Computed values

SiHBr3(ads) → SiBr3(ads) + H(ads) on clean Si-terminated ZrSi2(021), axes c < a < b by harmonic transition-state theory on RPBE//rev-vdW-DF2 (remark: the reactant is unbound in this method, so this means little) -> log10 of the forward rate coefficient in s⁻¹ at 200 °C 10.3, log10 of the forward rate coefficient in s⁻¹ at 300 °C 10.7, log10 of the forward rate coefficient in s⁻¹ at 400 °C 10.9
dissociation of adsorbed Si2H6 into adsorbed SiH3SiH2 and H on the Si-terminated C54-TiSi2(111) surface precovered with 10.3 CH3/nm², lateral cell area: 1.36 nm² by harmonic transition-state theory on rev-vdW-DF2 (remark: this method missed its lab check on clean surfaces' barriers; the surface itself rearranges; the layer rearranges into a lower form than its reference; an adsorbed state may be short-lived; the layer has a lower arrangement that the search missed; counts from the reactant's rearranged layer; may include a further rebuilding of the surface; the barrier may be too low, as DFT didn't follow the whole path) -> log10 of the forward rate coefficient in s⁻¹ at 200 °C -12.5, log10 of the forward rate coefficient in s⁻¹ at 300 °C -8.2, log10 of the forward rate coefficient in s⁻¹ at 400 °C -5.3
the reaction SiCl2N(C(CH3)(NCH(CH3)2))(CH(CH3)2)* → SiClN(C(CH3)(NCH(CH3)2))(CH(CH3)2)* + Cl* on Ni/Si-terminated NiSi(010) (axes b < a < c) by harmonic transition-state theory on RPBE//rev-vdW-DF2 (remark: may include a sideways shift of the top layer, which this method favours) -> log10 of the forward rate coefficient in s⁻¹ at 200 °C 10.5, log10 of the forward rate coefficient in s⁻¹ at 300 °C 10.9, log10 of the forward rate coefficient in s⁻¹ at 400 °C 11.1, log10(k_rev/s⁻¹) at 300 °C, per site at unit coverages 4.4
CH2C* → CHC* + H* on C-precovered, Al-terminated Al3Ti(110) (10.7 C/nm²), lateral cell area: 1.4 nm² by harmonic transition-state theory on rev-vdW-DF2 (remark: this method missed its lab check on clean surfaces' barriers; the surface itself rearranges; the layer rearranges into a lower form than its reference; the layer has a lower arrangement that the search missed; counts from the reactant's rearranged layer; may include a further rebuilding of the surface) -> log10 of the forward rate coefficient in s⁻¹ at 200 °C 7.5, log10 of the forward rate coefficient in s⁻¹ at 300 °C 8.5, log10 of the forward rate coefficient in s⁻¹ at 400 °C 9.2
reaction Ti(N(CH3)2)3(Cp)* → Ti(N(CH3)2)2(Cp)* + N(CH3)2* on N/Ti-terminated TiN(100) by harmonic transition-state theory on optB88-vdW//rev-vdW-DF2 (remark: the same calculation in rev-vdW-DF2 missed its lab check on barriers) -> log10 of the forward rate coefficient in s⁻¹ at 200 °C -0.3, log10 of the forward rate coefficient in s⁻¹ at 300 °C 2.0, log10 of the forward rate coefficient in s⁻¹ at 400 °C 3.6
decomposition of adsorbed Rh(hfac)(CO) to adsorbed Rh(CO) and adsorbed hexafluoroacetylacetonate on Rh(100), hfac: hexafluoroacetylacetonate by harmonic transition-state theory on optB88-vdW//rev-vdW-DF2 (remark: the same calculation in rev-vdW-DF2 missed its lab check on barriers) -> log10 of the forward rate coefficient in s⁻¹ at 200 °C 0.4, log10 of the forward rate coefficient in s⁻¹ at 300 °C 2.5, log10 of the forward rate coefficient in s⁻¹ at 400 °C 4.0, log10(k_rev/s⁻¹) at 300 °C, per site at unit coverages 5.5
decomposition of SiH3CH3* to CH3* + SiH3* on Si-covered Ru/Si-terminated RuSi(110) (CsCl structure type) at 14.4 Si/nm², lateral cell area: 0.97 nm² by harmonic transition-state theory on RPBE//rev-vdW-DF2 (remark: the reactant is unbound in this method, so this means little) -> log10 of the forward rate coefficient in s⁻¹ at 200 °C -11.8, log10 of the forward rate coefficient in s⁻¹ at 300 °C -7.8, log10 of the forward rate coefficient in s⁻¹ at 400 °C -4.9
WOI3(ads) → WI3(ads) + O(ads) on the W(110) surface by harmonic transition-state theory on optB88-vdW//rev-vdW-DF2 (remark: the same calculation in rev-vdW-DF2 missed its lab check on barriers; further bonds break past the saddle) -> log10 of the forward rate coefficient in s⁻¹ at 200 °C 10.7, log10 of the forward rate coefficient in s⁻¹ at 300 °C 11.1, log10 of the forward rate coefficient in s⁻¹ at 400 °C 11.3
elementary step Al(CH3)2Cl* → Al(CH3)Cl* + CH3* over the Al/Ir termination of IrAl(110) after deposition of 3.9 Al atoms per nm², lateral cell area: 1.02 nm² by harmonic transition-state theory on RPBE//rev-vdW-DF2 (remark: it may split as it lands; the saddle is mainly another motion than the bond's breaking; may be too fast, as any rise to the separated fragments isn't counted; further bonds break past the saddle) -> log10 of the forward rate coefficient in s⁻¹ at 200 °C 5.9, log10 of the forward rate coefficient in s⁻¹ at 300 °C 7.0, log10 of the forward rate coefficient in s⁻¹ at 400 °C 7.8
reaction Ir(Me-amd)(CO)2* → Ir(CO)2* + Me-amd* on Ir(111) precovered with 5.6 CO per nm², 1.61 nm² cell, Me-amd: N,N'-dimethylacetamidinate by harmonic transition-state theory on r2SCAN+rVV10//rev-vdW-DF2 (remark: the same calculation in rev-vdW-DF2 missed its lab check on clean surfaces' barriers; a lower path may have been missed; DFT didn't follow the whole path; may be too fast, as any rise to the separated fragments isn't counted) -> log10 of the forward rate coefficient in s⁻¹ at 200 °C 4.4, log10 of the forward rate coefficient in s⁻¹ at 300 °C 5.7, log10 of the forward rate coefficient in s⁻¹ at 400 °C 6.6, log10 of the reactive sticking coefficient at 300 °C, neglecting site blocking by the layer 0.0
the reaction CHNH2* → CNH2* + H* on Al/Cu-terminated η2-CuAl(001) (axes b < c < a) by harmonic transition-state theory on optB88-vdW//rev-vdW-DF2 (remark: the same calculation in rev-vdW-DF2 missed its lab check on barriers) -> log10 of the forward rate coefficient in s⁻¹ at 200 °C -0.6, log10 of the forward rate coefficient in s⁻¹ at 300 °C 2.0, log10 of the forward rate coefficient in s⁻¹ at 400 °C 3.8, log10(k_rev/s⁻¹) at 300 °C, per site at unit coverages 8.6
the reaction Ru(CH2CHCHCH2)(PhEt)* → Ru(CH2CHCHCH)(PhEt)* + H* on Ru(0001) precovered with 5.0 O per nm², 1.59 nm² cell, PhEt: ethylbenzene by harmonic transition-state theory on r2SCAN+rVV10//rev-vdW-DF2 (remark: the same calculation in rev-vdW-DF2 missed its lab check on clean surfaces' barriers; a pose with a barely broken bond is lower; an adsorbed state may be short-lived; may be too fast, as any rise to the separated fragments isn't counted) -> log10 of the forward rate coefficient in s⁻¹ at 200 °C 6.6, log10 of the forward rate coefficient in s⁻¹ at 300 °C 7.8, log10 of the forward rate coefficient in s⁻¹ at 400 °C 8.6
reaction Pt(PF3)2* → Pt(PF3)* + PF3* on Si-terminated PtSi(011) (axes b < a < c) precovered with 10.1 Si per nm², lateral cell area: 1.58 nm² by harmonic transition-state theory on r2SCAN+rVV10//rev-vdW-DF2 (remark: the same calculation in rev-vdW-DF2 missed its lab check on clean surfaces' barriers) -> log10 of the forward rate coefficient in s⁻¹ at 200 °C 6.1, log10 of the forward rate coefficient in s⁻¹ at 300 °C 7.4, log10 of the forward rate coefficient in s⁻¹ at 400 °C 8.3, log10(k_rev/s⁻¹) at 300 °C, per site at unit coverages 9.4
reaction Al(C2H5)(EtCp)* → Al(EtCp)* + C2H5* on Al/Ru-terminated RuAl(110) by harmonic transition-state theory on RPBE//rev-vdW-DF2 (remark: an adsorbate's ring lies on the surface, and has nearly left its metal) -> log10 of the forward rate coefficient in s⁻¹ at 200 °C 3.5, log10 of the forward rate coefficient in s⁻¹ at 300 °C 5.0, log10 of the forward rate coefficient in s⁻¹ at 400 °C 6.0
the reaction MoO2Br2* + H* → MoO2Br* + HBr* on Si-terminated tetragonal MoSi2(112) precovered with 7.3 H per nm², 1.24 nm² cell by harmonic transition-state theory on optB88-vdW//rev-vdW-DF2 (remark: the same calculation in rev-vdW-DF2 missed its lab check on clean surfaces' barriers; the surface itself rearranges; the layer rearranges into a higher form than its reference, and a lower one may exist; may be too fast, as any rise to the separated fragments isn't counted) -> common logarithm of the rate constant of the forward reaction in s⁻¹ per site, at 200 °C and unit coverages 0.1, common logarithm of the rate constant of the forward reaction in s⁻¹ per site, at 300 °C and unit coverages 2.6, common logarithm of the rate constant of the forward reaction in s⁻¹ per site, at 400 °C and unit coverages 4.4
iodine transfer to the surface (SiI2* → SiI* + I*) on Si-terminated NbSi2(10-12) with an initial Si adatom density of 15.6 nm⁻², lateral cell area: 1.53 nm² by harmonic transition-state theory on RPBE//rev-vdW-DF2 (remark: the surface itself rearranges; the layer rearranges into a lower form than its reference; an adsorbed state may be short-lived; the layer has a lower arrangement that the search missed; the layer is metastable) -> log10 of the forward rate coefficient in s⁻¹ at 200 °C 12.1, log10 of the forward rate coefficient in s⁻¹ at 300 °C 12.2, log10 of the forward rate coefficient in s⁻¹ at 400 °C 12.3, log10(k_rev/s⁻¹) at 300 °C, per site at unit coverages 7.4
the reaction HfCpCl2* → HfCpCl* + Cl* on Hf/N-terminated HfN(100) by harmonic transition-state theory on optB88-vdW//rev-vdW-DF2 (remark: the same calculation in rev-vdW-DF2 missed its lab check on barriers) -> log10 of the forward rate coefficient in s⁻¹ at 200 °C 7.6, log10 of the forward rate coefficient in s⁻¹ at 300 °C 8.4, log10 of the forward rate coefficient in s⁻¹ at 400 °C 9.0, log10(k_rev/s⁻¹) at 300 °C, per site at unit coverages 8.2
the reaction Ta(CH3O)(NH2)* → Ta(CH3OH)(NH)* on N-terminated ε-TaN(10-11) by harmonic transition-state theory on optB88-vdW//rev-vdW-DF2 (remark: the same calculation in rev-vdW-DF2 missed its lab check on barriers) -> log10 of the forward rate coefficient in s⁻¹ at 200 °C -5.0, log10 of the forward rate coefficient in s⁻¹ at 300 °C -2.0, log10 of the forward rate coefficient in s⁻¹ at 400 °C 0.1, base-10 logarithm of the reverse reaction rate constant in s⁻¹ at 300 °C 8.1
surface reaction H2(ad) → 2 H(ad) on Mo(321) with coadsorbed cyclopentadienyl at 2.4 nm⁻², lateral cell area: 1.67 nm² by harmonic transition-state theory on rev-vdW-DF2 (remark: this method missed its lab check on clean surfaces' barriers; the layer has a lower arrangement that the search missed) -> log10 of the forward rate coefficient in s⁻¹ at 200 °C 12.8, log10 of the forward rate coefficient in s⁻¹ at 300 °C 12.9, log10 of the forward rate coefficient in s⁻¹ at 400 °C 12.9, log10(k_rev/s⁻¹) at 300 °C, per site at unit coverages 4.8, log10 of the reactive sticking coefficient at 300 °C, neglecting site blocking by the layer 0.0
dissociation of adsorbed AlHI2 into AlI2* and H* on Al-terminated Ni2Al3(10-11) by harmonic transition-state theory on RPBE//rev-vdW-DF2 -> log10 of the forward rate coefficient in s⁻¹ at 200 °C 8.8, log10 of the forward rate coefficient in s⁻¹ at 300 °C 9.5, log10 of the forward rate coefficient in s⁻¹ at 400 °C 10.0, log10(k_rev/s⁻¹) at 300 °C, per site at unit coverages 9.2, log10 γ at 300 °C, γ = reaction probability per gas-surface collision 0.0
H2* dissociation to 2 H* on tetragonal-phase WSi2(112) (Si-terminated, 9.6 N/nm² precoverage), lateral cell area: 1.24 nm² by harmonic transition-state theory on optB88-vdW//rev-vdW-DF2 (remark: the same calculation in rev-vdW-DF2 missed its lab check on clean surfaces' barriers; the surface itself rearranges; the layer rearranges into a lower form than its reference; the layer has a lower arrangement that the search missed; counts from the reactant's rearranged layer; the top may be too high, as its layer is in a higher form than the reactant's; may include a further rebuilding of the surface) -> log10 of the forward rate coefficient in s⁻¹ at 200 °C -3.9, log10 of the forward rate coefficient in s⁻¹ at 300 °C -1.3, log10 of the forward rate coefficient in s⁻¹ at 400 °C 0.4
reaction NiCp(NO)* → Ni(cyclo[CCHCHCHCH])(NO)* + H* on Si-terminated NiSi2(111) precovered with 15.6 Ni per nm², lateral cell area: 1.15 nm² by harmonic transition-state theory on RPBE//rev-vdW-DF2 (remark: may be too fast, as any rise to the separated fragments isn't counted) -> log10 of the forward rate coefficient in s⁻¹ at 200 °C 6.1, log10 of the forward rate coefficient in s⁻¹ at 300 °C 7.4, log10 of the forward rate coefficient in s⁻¹ at 400 °C 8.3, log10 γ at 300 °C, γ = reaction probability per gas-surface collision -2.2
reaction AlH(CH3)2* + NiCl2* → AlH(CH3)2Cl* + NiCl* on the Al-terminated NiAl(100) surface by harmonic transition-state theory on optB88-vdW//rev-vdW-DF2 (remark: the same calculation in rev-vdW-DF2 missed its lab check on barriers) -> common logarithm of the rate constant of the forward reaction in s⁻¹ per site, at 200 °C and unit coverages 9.1, common logarithm of the rate constant of the forward reaction in s⁻¹ per site, at 300 °C and unit coverages 9.6, common logarithm of the rate constant of the forward reaction in s⁻¹ per site, at 400 °C and unit coverages 10.0
SiF3I* → SiF2I* + F* on Si-terminated HfSi(210) (b < c < a) by harmonic transition-state theory on rev-vdW-DF2 (remark: this method missed its lab check on barriers; only an estimate, as no saddle converged) -> log10 of the forward rate coefficient in s⁻¹ at 200 °C 7.2, log10 of the forward rate coefficient in s⁻¹ at 300 °C 8.0, log10 of the forward rate coefficient in s⁻¹ at 400 °C 8.6, log10(k_rev/s⁻¹) at 300 °C, per site at unit coverages -5.1, log10 γ at 300 °C, γ = reaction probability per gas-surface collision -2.4